Ru2PtCuAl2 (space group C2); r2SCAN; atomic volume 13.7 Å3/atom